Computed values

* freestanding (100)-oriented tetragonal Hf₀.₅Zr₀.₅O₂ (P42/nmc) thin film with a thickness of 8 cation layers, indexed with a = 3.6 Å, b = 3.6 Å, c = 5.2 Å, Hf and Zr on alternating planes, each surface with 1 NH in place of O per 37 Å²: r2SCAN+rVV10 (remark: not checked against measurements; the film left that phase as it relaxed, and what it became depends on the search) mean bond length in cation plane 1 from each surface, averaged over both sides 2.118 Å, mean bond length in cation plane 2 from each surface, averaged over both sides 2.140 Å, mean bond length in cation plane 3 from each surface, averaged over both sides 2.116 Å, mean bond length in cation plane 4 from each surface, averaged over both sides 2.123 Å
* isolated slab with 5 metal-atom layers built from bulk P21/c ZrO₂ in the (1̄11) orientation, with 5 adsorbed H₂O per face in a 44 Å² surface unit cell: r2SCAN+rVV10 (remark: not checked against measurements) mean bond length in cation plane 1 from each surface, averaged over both sides 2.150 Å, mean bond length in cation plane 2 from each surface, averaged over both sides 2.141 Å, mean bond length in cation plane 3 from each surface, averaged over both sides 2.143 Å
* substrate-free film of 4 cation layers cut parallel to (101̄0) from a wurtzite-type GaN crystal (P63mc), adsorbate-free: r2SCAN+rVV10 (remark: not checked against measurements) mean bond length in cation plane 1 from each surface, averaged over both sides 1.901 Å, mean bond length in cation plane 2 from each surface, averaged over both sides 1.949 Å
* free-standing α-Al₂O₃ in the corundum structure (R3̄c, (0001) slab, thickness = 8 cation layers), HF adsorbed on both surfaces at 2 per 20 Å² each, indexed to lattice parameters 4.8, 4.8 and 13.0 Å: r2SCAN+rVV10 (remark: not checked against measurements; sensitive to the arrangement of H) mean cation–anion bond length in cation layer 1 (numbered from the higher-vacuum-level side) 1.830 Å, mean cation–anion bond length in cation layer 2 (numbered from the higher-vacuum-level side) 1.900 Å, mean cation–anion bond length in cation layer 3 (numbered from the higher-vacuum-level side) 1.899 Å, mean cation–anion bond length in cation layer 4 (numbered from the higher-vacuum-level side) 1.898 Å, mean cation–anion bond length in cation layer 5 (numbered from the higher-vacuum-level side) 1.898 Å, mean cation–anion bond length in cation layer 6 (numbered from the higher-vacuum-level side) 1.899 Å
* a free-standing (100) film of 6 cation layers cut from antipolar orthorhombic (Pbca) HfO2, indexed on a 10.0 × 5.2 × 5.0 Å cell, with 1 × (3 O replaced by 2 N) on each face per 26 Å² cell: r2SCAN+rVV10 (remark: not checked against measurements) mean bond length in cation plane 1 from each surface, averaged over both sides 2.069 Å, mean bond length in cation plane 2 from each surface, averaged over both sides 2.115 Å, mean bond length in cation plane 3 from each surface, averaged over both sides 2.133 Å
* a free-standing (100) film of 6 cation layers cut from brookite (Pbca) TiO2, indexed on a 9.2 × 5.4 × 5.1 Å cell, with 1 × (O replaced by NH) on each face per 28 Å² cell: r2SCAN+rVV10 (remark: not checked against measurements) mean bond length in cation plane 1 from each surface, averaged over both sides 1.873 Å, mean bond length in cation plane 2 from each surface, averaged over both sides 1.942 Å, mean bond length in cation plane 3 from each surface, averaged over both sides 1.944 Å
* free-standing α-Ga₂O₃ in the corundum structure (R3̄c, (011̄2) slab, thickness = 8 cation layers), HF adsorbed on both surfaces at 1 per 27 Å² each, indexed to lattice parameters 5.0, 5.0 and 13.4 Å: r2SCAN+rVV10 (remark: not checked against measurements) mean bond length in cation plane 1 from each surface, averaged over both sides 1.955 Å, mean bond length in cation plane 2 from each surface, averaged over both sides 1.987 Å, mean bond length in cation plane 3 from each surface, averaged over both sides 1.981 Å, mean bond length in cation plane 4 from each surface, averaged over both sides 1.984 Å
* free-standing (100) film of 5 cation layers cut from body-centred tetragonal (P42/mnm) AlN, Miller indices referred to a 5.3 × 5.3 × 3.1 Å cell, clean surface: r2SCAN+rVV10 (remark: not checked against measurements) mean bond length in cation plane 1 from each surface, averaged over both sides 1.831 Å, mean bond length in cation plane 2 from each surface, averaged over both sides 1.874 Å, mean bond length in cation plane 3 from each surface, averaged over both sides 1.880 Å
* a free-standing (110) film of 10 cation layers cut from rock salt (Fm-3m) MgO, 2×2 cell, with 2 NH3 taken up on each face per 50 Å² cell: r2SCAN+rVV10 (remark: not checked against measurements) mean bond length in cation plane 1 from each surface, averaged over both sides 2.061 Å, mean bond length in cation plane 2 from each surface, averaged over both sides 2.068 Å, mean bond length in cation plane 3 from each surface, averaged over both sides 2.096 Å, mean bond length in cation plane 4 from each surface, averaged over both sides 2.092 Å, mean bond length in cation plane 5 from each surface, averaged over both sides 2.094 Å
* free-standing (0001) film of 4 cation layers cut from layered hexagonal (P63/mmc) ZnO, Miller indices referred to a 3.4 × 3.4 × 4.4 Å cell, clean surface: r2SCAN+rVV10 (remark: not checked against measurements) mean bond length in cation plane 1 from each surface, averaged over both sides 2.002 Å, mean bond length in cation plane 2 from each surface, averaged over both sides 2.027 Å